HSE06 ΔSCF on r²SCAN+rVV10 geometries predicts that a surface Al atom (bonded to 3 N, and to O of the adsorbate; 0.1 Å above the adsorbate-free surface's top heavy atom) beside reacted MeOH (split into CH3O (on Al) and H (on N)) on bare, unpassivated (101̄0) AlN (at a coverage of 1.08/nm²) (remark: its lab check passed, but had no case like this; its calibration, in a metal, may not carry over; other products may be lower) has an EB(Al 2p3/2) (adsorbate-free surface E_vac = 0, calibrated to one experimental line) of 77.74 eV.

B2GP-PLYP-D3(BJ)//ωB97X-D3(BJ) gives the gas-phase dissociative ionization e⁻ + TaCl4(NMe2) → TaCl3(NMe2)⁺ + Cl + 2 e⁻ (remark: not checked against measurements) a thermodynamic energy threshold E_thr at 0 K of 10.17 eV.

LDA gives a (101) superlattice of rutile TiO2 and GeO2 (2 and 1 cation planes in turn, stress-free, space group P21/c, the ideal rutile cell's axes, single domain at 0 K and fixed strain) (remark: the same calculation in r2SCAN+rVV10 missed its lab check; undoped rutile TiO2 comes out much too soft) a lowest eigenvalue of ε(0) of 34.4, a second-largest eigenvalue of the total (electronic + ionic) dielectric tensor of 36.8 and a maximum principal static relative permittivity of 45.6.

RPBE on rescaled r²SCAN geometries gives a freestanding (010) thin film (t = 0.83 nm) of nickel monosilicide (Pnma, #62) (number of atomic layers: 5, T: 300 K, transport axis: [001]) (remark: not checked against measurements) a conductance per unit width in the ballistic limit (Fermi energy shifted by -0.2 eV) of 4.83 G₀/nm, a conductance per unit width in the ballistic limit (Fermi energy shifted by -0.1 eV) of 4.17 G₀/nm, a conductance per unit width in the ballistic limit (Fermi energy shifted by +0.1 eV) of 5.31 G₀/nm and a conductance per unit width in the ballistic limit (Fermi energy shifted by +0.2 eV) of 5.96 G₀/nm.

DD-PBE0 on HSE06 geometries gives a vacancy of Ge in diamond-cubic Ge (Fd-3m) (at the measured lattice, charge -1, spin 1/2, about Cs symmetry, nucleus: Ge with 3 Ge at 2.48 to 2.57 Å, 3.49 Å from the atom with the most spin, mean of 2 alike) (remark: probably depends on the cell's size; sensitive to the k-mesh) a Voronoi atomic spin population ρ of 0.031 electrons.

HISS gives the Naᵢ defect in quartz (silica) (P3₂21, #154) (net magnetization 0 μB (q = +1), 1 μB (q = 0)) (remark: one charge is never the lowest (negative U); from an extrapolated curve; such values missed their lab check) a Franck–Condon energy EFC in final charge state 0, from the ground-state geometry of initial charge state +1 of 3.34 eV.

LDA gives polar orthorhombic (Pca21) HfO2 with Y on 6.25% of the cation sites, Si on 3.12% of the cation sites and compensating vacancies on 1.56% of the O sites (stress-free, one quasi-random Hf29Y2SiO63 cell) an εr^S (static, mean) of 22.1, a κ along the long axis a (static, fixed strain) of 19.2, a b-axis static k value at fixed strain of 23.4 and a static relative permittivity εr along the polar c-axis at constant strain of 23.6.

r²SCAN+rVV10//rev-vdW-DF2 predicts that SiHF₂(ads) → SiHF(ads) + F(ads) on the Rh(111) surface (remark: the same calculation in rev-vdW-DF2 missed its lab check; the slab's lower magnetic state isn't used) has an activation barrier relative to the adsorbed reactant of 1.23 eV.

scalar-relativistic r²SCAN gives a single gas-phase pair of neutral Li and Ga atoms (unrestricted formalism, lowest electronic state obtained) a net unpaired electron count at an internuclear distance of 0.7 Å of 2, a net unpaired electron count at an internuclear distance of 0.8 Å of 2, a net unpaired electron count at an internuclear distance of 0.9 Å of 2, a net unpaired electron count at an internuclear distance of 1 Å of 2, a net unpaired electron count at an internuclear distance of 1.1 Å of 2 and a net unpaired electron count at an internuclear distance of 1.2 Å of 2.

binary-encounter-Bethe (BEB) theory on Hartree-Fock orbitals with an ωB97M-V threshold gives gaseous Zr(NEt2) (name: (diethylamido)zirconium) (remark: not checked against measurements; Hartree-Fock's electronic state may differ from DFT's; a ground state's spin is unsure) a peak total electron-impact ionisation cross-section of 18.8 Å² and an electron energy E_max at peak ionization cross section of 66 eV.

harmonic transition-state theory on rev-vdW-DF2 predicts that RuO(OH)(ads) → RuO₂(ads) + H(ads) on the Ru(0001) surface (remark: this method missed its lab check on barriers) has a log10 k_fwd (s⁻¹) at 200 °C of 4.5, a log10 k_fwd (s⁻¹) at 300 °C of 6.1, a log10 k_fwd (s⁻¹) at 400 °C of 7.1 and a log10 of the reverse rate coefficient in s⁻¹ per surface site at 300 °C, for unit coverages of the reacting species of 5.2.

transition-state theory on optB88-vdW//r²SCAN+rVV10 gives the reaction [C5HF6O2]* + Ru(EtCp)2 → EtCp* + [C5HF6O2]Ru(EtCp)* (Ru(EtCp)2 = bis(ethylcyclopentadienyl)ruthenium) at a full inhibitor layer of hexafluoroacetylacetone (enol) (bound by Hhfac → C5HO2F6* + ½ H2; 2.7 per nm²) on bare Cu(111) (1.48 nm² cell, gas at 10 Pa) (remark: not checked against measurements; from a constrained structure, not a true saddle; the final products' energy is unknown; with estimated vibrations) a common logarithm of the net per-site reaction rate in s⁻¹ at 150 °C, competition from other reactions ignored of -32.9, a common logarithm of the net per-site reaction rate in s⁻¹ at 250 °C, competition from other reactions ignored of -26.7 and a common logarithm of the net per-site reaction rate in s⁻¹ at 350 °C, competition from other reactions ignored of -22.5.

HSE06 gives W occupying one In site near the interface between (001)-oriented bixbyite In₂O₃ and an amorphous Al₂O₃ overlayer (at a depth of 6.6 Å from interface 1 in bixbyite In₂O₃) (remark: one site in one model; this method missed its lab check) an ε(+3/+2) relative to the valence band maximum of bixbyite In₂O₃ of 2.57 eV.

r²SCAN on r²SCAN+rVV10 geometries predicts that Mg substituting for Hf paired with an O vacancy at the 180° domain wall on (010) in polar orthorhombic (Pca2₁) Hf₀.₅Zr₀.₅O₂ (tetragonal distortion in antiphase across a Pbca-like boundary, polar layers not offset, cation planes alternating along the c axis, net charge 0, pair at nonpolar parent coordinates (0, 0, 0) and (0.25, -0.25, 0.25), O site of coordination number 3, 53 Å² of boundary per pair, boundary motion with O traversing the cation plane) (remark: not checked against measurements) has an activation energy for the domain wall to step through the defect (easier direction) of 0.953 eV, an Ea for the wall step through the defect, harder direction of 1.041 eV, a maximum cumulative energy rise as the domain wall passes the defect, easier direction of 1.003 eV, an overall energy barrier for the domain wall to pass the defect, harder direction of 1.041 eV and a domain-wall motion barrier without the defect, for the same wall area of 0.774 eV.

a collision-limit estimate on ωB97M-V//PBE0-D3(BJ) predicts that the gas-phase reaction BaF2 → BaF + F (remark: not checked against measurements) has a log10 of an upper bound on the high-pressure rate constant in s⁻¹ at 200 °C of -49.6, a log10 of an upper bound on the high-pressure rate constant in s⁻¹ at 300 °C of -38.2 and a log10 of an upper bound on the high-pressure rate constant in s⁻¹ at 400 °C of -30.1.

GGA-PBEsol predicts that rutile TiO₂ with 1 Ti replaced by Mg and 1 oxygen vacancy in a supercell of 8 formula units (lowest-energy configuration found, (001) film under -2% biaxial strain, space group Cm, ideal rutile axes with a ≤ b, single domain at 0 K and constant strain) (remark: the same calculation in r2SCAN+rVV10 missed its lab check; the cell is polar, so this may be a frozen ferroelectric's response; undoped rutile TiO2 comes out much too soft) has an out-of-plane dielectric constant between fields of ±1 MV/cm of 99.4, an out-of-plane induced polarization at 1 MV/cm (stiffer sense) of 8.12 μC/cm2 and an out-of-plane energy storage density at 1 MV/cm (stiffer polarity) of 3.84 J/cm³.

r²SCAN with HSE06 band edges predicts that the Pdᵢ defect in monoclinic zirconia (remark: a lower state may be missing; a further charge may be stable) has a lowest stable charge state q of 0.00 e.

LAK on r²SCAN geometries predicts that an O vacancy holding one H (charge 0; as H on metal; the missing O was bonded to 4 Zn; nearest metals Zn at 1.5 Å, Zn at 2.3 Å, Zn at 2.9 Å, Zn at 3.1 Å and Zn at 3.2 Å) in amorphous In-Ga-Zn oxide (In:Ga:Zn = 1:1:4) (remark: not checked against measurements; a learned potential made the glass; it may ionize in a larger cell; this form is never the stable one in HSE06) has a standard deviation of the full EPR spectrum due to In, Ga and H hyperfine splittings of 5.4 mT, a standard deviation of the full EPR spectrum due to In, Ga and H hyperfine splittings excluding the largest-contributing nucleus of 4.6 mT and a spin participation ratio (as a fraction of a cell of about 160 atoms) of 0.048.

ωB97X-D3(BJ) predicts that gaseous Rh(NH2) (name: amidorhodium) has a harmonic vibrational wavenumber (mode 1 of 6, in increasing order) of 177 1/cm, a harmonic vibrational wavenumber (mode 2 of 6, in increasing order) of 607 1/cm, a harmonic vibrational wavenumber (mode 3 of 6, in increasing order) of 648 1/cm, a harmonic vibrational wavenumber (mode 4 of 6, in increasing order) of 1556 1/cm, a harmonic vibrational wavenumber (mode 5 of 6, in increasing order) of 3568 1/cm and a harmonic vibrational wavenumber (mode 6 of 6, in increasing order) of 3669 1/cm.

GGA-PBEsol predicts that a 5-atom Ta cluster on W(110) (unreacted with the surface) (remark: the same calculation in r2SCAN+rVV10 missed its lab check) has an energy of the heaped or upright form less the flat-lying form of 1.65 eV.

r²SCAN+rVV10 gives a pseudomorphic W film on Mo(100) (1 ML film) (remark: the program warned about an electronic state; the slab's magnetism may be an artefact) a Φ of 4.18 eV, a d_min(first layer–Mo_sub) of 2.62 angstrom, a Bader charge q per atom, first atomic layer of -0.18 e, a layer-resolved Hirshfeld spin moment per atom of the top layer, absolute value of 0.00 μB and a top-layer d-band centroid relative to the Fermi energy of 0.19 eV.

GGA-PBEsol predicts that wurtzite AlN carrying Mg on the cation sublattice at 4.17% site occupancy and O on the anion sublattice at 4.17% site occupancy (stress-free, single Al₄₆Mg₂N₄₆O₂ special quasirandom structure, lowest-barrier path found without constraints for polarization reversal in 48 formula units) (remark: not checked against measurements) has an energy barrier for polarization reversal of 83.8 meV per formula unit.

ωB97M-V/SMD//B3LYP-D4 gives the Ge-H oxidation step for SiGe in aqueous PAA (peracetic acid) modeled with the GeH(SiH₃)₂-H cluster (concerted oxidation with 3 additional explicit waters, etchant concentration 1 mol L⁻¹) (remark: this method missed its lab check) an Eel(reactant complex) − Eel(separated reactants) of -30.7 kJ/mol and an electronic energy of the product complex relative to the isolated reactants of -392.7 kJ/mol.

r²SCAN-D4/SMD//B3LYP-D4 predicts that the aqueous reaction Si(CH3)3(OSi(CH3)2(OSi(CH3)3)) + H2O → Si(OH)(CH3)3 + Si(CH3)3(OSi(OH)(CH3)2) (1 molar in pure water, molecules treated as undissociated, explicit solvent omitted) (remark: checked against only a few measurements) has a Gibbs free energy of reaction at 25 °C of 3.1 kJ/mol.

RPBE on rescaled r²SCAN geometries predicts that C bound to the Ta vacancy in tantalum nitride (P6̄m2, #187) (1 N neighboring C, with off-lattice displacement of host N) (remark: not checked against measurements) has a binding energy Eb between the vacancy and the C interstitial (zero-point vibrations omitted, positive if binding is favourable) of 2.62 eV and an energy released when the vacancy captures an interstitial C atom (positive if exothermic, with r²SCAN zero-point correction) of 2.60 eV.

rev-vdW-DF2 predicts that an ordered monolayer of the amine C12H27N (R-NH2 → RNH2*, R = dodecyl) on pristine (100) face of TiN (3.74 molecules/nm², 1 per cell) (remark: this kind of calculation missed its lab check) has a height of the monolayer's topmost atom above that of the uncoated surface, excluding hydrogen atoms of 11.2 angstrom.

DD-RSH-CAM predicts that Ru on Hf's site in monoclinic HfO2 (P21/c) (remark: less sure for a partly filled d or f shell) has an ε(+/0) − Ev of 2.32 eV, an Ec − ε(+/0) of 4.47 eV, an ε(0/-) − Ev of 3.27 eV, an Ec − ε(0/-) of 3.52 eV, an ε(-/2-) − Ev of 4.76 eV and an Ec − ε(-/2-) of 2.02 eV.

r²SCAN gives non-crystalline In-Ga-Zn oxide with In, Ga and Zn in a 5:1:6 molar ratio (remark: a learned potential made the glass) a share of linked metal-oxygen polyhedra that share a corner of 80 %, a share of linked metal-oxygen polyhedra that share an edge of 20 % and a share of linked metal-oxygen polyhedra that share a face of 1 %.

r²SCAN+rVV10 predicts that polar orthorhombic Hf₀.₅Zr₀.₅O₂ with Ti substituting for 6.25% of the cations ((001) film, -1% biaxial strain, one Hf₁₅Zr₁₅Ti₂O₆₄ SQS) has an ECN(Ti) of 6.2, an average bond distance of Ti to its bonded neighbors of 2.022 angstrom, an ECN(Hf) of 6.8, an average bond distance of Hf to its bonded neighbors of 2.123 angstrom, an ECN(Zr) of 6.8 and an average bond distance of Zr to its bonded neighbors of 2.135 angstrom.

LAK on r²SCAN geometries gives an O atom (bonded to 3 Ga; 2.80 Å from the defect) at an O vacancy holding one H (charge +1; as H on metal; the missing O was bonded to 3 Ga; nearest metals Ga at 1.7 Å, Ga at 1.8 Å, Ga at 2.4 Å, Ga at 3.0 Å and Ga at 3.1 Å) in amorphous Ga2O3 (remark: such values missed their lab check; a learned potential made the glass; includes a lasting rearrangement of the glass) an electric quadrupole coupling constant C_Q of the O-17 nucleus of 6.06 MHz.

LAK on r²SCAN geometries gives an In atom (bonded to 5 O; 3.60 Å from the defect) at interstitial H (charge -1; as H on metal; nearest metals In at 1.9 Å, In at 2.3 Å, In at 2.9 Å, Ga at 3.1 Å and Ga at 3.4 Å) in amorphous In-Ga-Zn oxide (In:Ga:Zn = 10:1:1) (remark: such values missed their lab check, which had only other elements; a learned potential made the glass; usually not the lowest form at this charge) a quadrupole coupling constant C_Q of ¹¹⁵In of 244 MHz.

scalar-relativistic r²SCAN predicts that a single gas-phase pair of neutral Br and Ba atoms (lowest-energy electronic state found) has a highest occupied one-electron energy level at an internuclear separation of 0.7 Å of -3.10 eV, a highest occupied one-electron energy level at an internuclear separation of 0.8 Å of -2.53 eV, a highest occupied one-electron energy level at an internuclear separation of 0.9 Å of -2.29 eV, a highest occupied one-electron energy level at an internuclear separation of 1 Å of -1.93 eV, a highest occupied one-electron energy level at an internuclear separation of 1.1 Å of -2.24 eV and a highest occupied one-electron energy level at an internuclear separation of 1.2 Å of -2.76 eV.